DFT results

We ran r2SCAN meta-GGA on the (110) surface plane of tetragonal Al₂Cu₄ScTi in I4₁/amd (10.7 Å film) and found that its γ_surf is 1.83 J m⁻². We ran DFT (PBEsol) on the (110) surface plane of tetragonal Fe₄NiPt₃ in P4/mmm (9.4 Å film) and found that its γ_surf is 2.49 J m⁻². We ran BEEF-vdW on the (010) surface of Bi5Sb7 in Cm (13.2 Å film) (remark: doubtful: it includes the strain energy of another functional's geometry) and found that its γ_surf is 0.43 J m⁻². We ran MACE-MPA-0 (machine-learned potential) on the (001) surface plane of orthorhombic In₆Sc₅Ti in Immm (19.9 Å film) and found that its γ_surf is 0.96 J m⁻². When the (100) surface plane of orthorhombic BaGe₂Ru₂ in Fddd (7.9 Å film) is calculated with AM05 (remark: doubtful: it includes the strain energy of another functional's geometry), the γ_surf is 1.44 J m⁻². We ran HISS on the (100) surface plane of tetragonal CSn₂Y₄ in I4/mmm (4.7 Å film) (remark: doubtful: it includes the strain energy of another functional's geometry) and found that its γ_surf is 1.04 J m⁻². We ran r2SCAN meta-GGA on the (100) surface plane of orthorhombic silver metagermanate in Cmc2₁ (9.7 Å film) and found that its γ_surf is 0.35 J m⁻². We ran HSE06 hybrid DFT on the (100) surface plane of tetragonal Ge₂MnSc₂ in P4/mbm (13.0 Å film) (remark: not the ground state; doubtful: it includes the strain energy of another functional's geometry) and found that its γ_surf is 1.56 J m⁻².